{"compound": "hexagonal PdAs", "space_group": "P6_3/mmc", "method": "r2SCAN", "average Bader volume per Pd atom [Å3]": 16.5, "average Bader volume per As atom [Å3]": 18.4}
{"compound": "tetragonal La2Ir5P2", "space_group": "P4/mmm", "method": "r2SCAN", "Fermi-level DOS projected onto La 5d orbitals (per eV per La atom)": 0.14, "Fermi-level DOS projected onto La 4f orbitals (per eV per La atom)": 0.028, "Fermi-level DOS projected onto Ir 5d orbitals (per eV per Ir atom)": 0.26, "Fermi-level DOS projected onto P 3p orbitals (per eV per P atom)": 0.11}